Relaxed structures from a DFT study of a free-standing 0.73 nm thick (100) film of OsSi (Pm-3m); 5 atomic layers, both faces Si-terminated

They can include metastable forms, forms that only their symmetry keeps from distorting, and reference structures, such as a clean host or a free molecule. Many lattices were held, and may come from another functional.

A film (2 Os and 3 Si atoms), relaxed in PBEsol:
5
Lattice="2.9396 0 0 0 2.9396 0 0 0 20.9" pbc="T T F"
Si 1.47 1.47 7.533
Os 0 0 8.982
Si 1.47 1.47 10.45
Os 0 0 11.918
Si 1.47 1.47 13.367

A film (2 Os and 3 Si atoms, spin-polarized), relaxed in r2SCAN:
5
Lattice="2.9396 0 0 0 2.9396 0 0 0 20.9" pbc="T T F"
Si 1.47 1.47 7.525
Os 0 0 8.964
Si 1.47 1.47 10.45
Os 0 0 11.936
Si 1.47 1.47 13.375
